Crystal; Symmetry; System; Theory; Remark; Result
Pt2NiCuAl4; Amm2, No. 38; shear strain of +4.5% between the [001] and [010] directions; r2SCAN; -; computed energy gap 0.0 eV
huntite-type LaFe3B4O12; -; -; PBEsol+U; not the ground state; magnetic moment 0.8 μB per atom
CsCoCrF7; Cmcm, No. 63; -; PBE+U; -; maximum atom-resolved spin moment 2.780 μ_B
hydrogen chloride (HCl); I4mm, No. 107; pressurized to 2 GPa; HSE06@PBE; -; computed minimum direct energy gap 6.757 eV